DFT results

RbBiSeTe (R3m) | r2SCAN (remark: doubtful) | reciprocal of the direction-averaged inverse hole effective mass 1.374 m_e
Cs2PbCl2At2 (I4/mmm), at 1.5 GPa | PBEsol | ε_s 9.6
PdAuAgCu (P4mm) | MS-PBEl | mean atomic volume 15.0 Å³ per atom
BaAgO4 (P-1) | r2SCAN (remark: without LO-TO splitting) | highest-frequency Γ mode without LO–TO splitting 1213 1/cm
Cd4Hg2S3TeSe2 (Cm), -3.6% biaxial strain in the (001) plane | PBEsol | E_strain 18.91 meV atom⁻¹ | half-trace of the in-plane stress tensor (compression negative) -3.082 GPa
HgZnS2 (I-42d) | PET-OMAD-S (machine-learned potential) | C44 33.89 GPa | Poisson's ratio from the Hill-averaged bulk and shear moduli 0.341 | v_L (polycrystal) 3.984 km s⁻¹ | v_t (polycrystal) 1.956 km s⁻¹ | elastic Debye temperature θ_D 233.4 K
Ti2ZnSi (P4/mmm) | r2SCAN | mean atomic volume 14.7 Å³ per atom
HfNbInAl (P4mm) | PBEsol | compression modulus 128 GPa
wurtzite AlN (P63mc) | PBEsol | computed minimum direct band gap 4.076 eV [lab value: band gap = 6.2 eV (adamantine, 300 K)]
Sr2MoH2 (Fmmm) | PBEsol | magnetic moment per atom 0.79 μB/atom
Ga4AlN5 (I-4) | PET-OMat-S+D3(BJ) (machine-learned potential) | E_form -0.80 eV per atom
La2AlSi (Pmc21) | r²SCAN+SOC | E_form -0.65 eV per atom
NaAlSe2 (C2) | MACE-MPA-0 (machine-learned potential) | E_form -1.02 eV per atom
Cs2ZnCl4 (I4/mmm) | PBEsol | electron effective mass 0.53 m_e
In2GaPSb2 (P-4m2) | PET-OMat-S (machine-learned potential) | C44 31.78 GPa | Poisson's ratio from the Hill-averaged bulk and shear moduli 0.269 | calculated Vickers hardness (empirical relation) 3.740 GPa | v_L (polycrystal) 3.901 km s⁻¹ | v_t (polycrystal) 2.193 km s⁻¹ | elastic Debye temperature θ_D 231.7 K
SnGeSe4 (P-42c) | PET-OMat-S (machine-learned potential) | G_Hill 9.27 GPa | Hill Young's modulus E_H 24.01 GPa | C11 31.67 GPa | C12 5.76 GPa | C13 19.29 GPa | C33 32.72 GPa
Sr2MnO3 (Immm) | LDA | mean density of states in a window of roughly ±0.2 eV centred on E_F 0.200 states/eV per atom | near-E_F spin polarization -22.34 % | maximum spin magnetic moment on a single atom 3.005 μ_B
BaCaMo2O8 (I-4) | PBEsol (remark: doubtful) | reciprocal of the direction-averaged inverse hole effective mass 2.458 m_e
Sc3HfZr2Ni6 (C2/m) | HSE06 | mean atomic volume 16.0 Å³ per atom
CaZnHgF6 (Imm2) | SevenNet-l3i5 (machine-learned potential) | E_form -2.52 eV per atom
KNa4CuO2Se (P4/mmm) | r²SCAN+rVV10 | E_form -1.25 eV per atom
D022 VAl3, +0.5% biaxial strain in the (110) plane | r²SCAN-L | mean density of states in a window of roughly ±0.2 eV centred on E_F 0.234 states/eV per atom | ⟨v_F⟩ 1.984 10⁵ m/s | E_strain 0.568 meV atom⁻¹ | half-trace of the in-plane stress tensor (compression negative) 1.681 GPa
Mg3Rh3Ge (R-3m) | PET-MAD-S 1.6 (machine-learned potential) (remark: without LO-TO splitting) | highest-frequency Γ mode without LO–TO splitting 374 1/cm
BaAu2Sn2 (I4/mmm), +3% shear strain between [110] and [001] | MACE-MPA-0 (machine-learned potential) | E_strain 1.733 meV atom⁻¹ | shear stress τ 0.675 GPa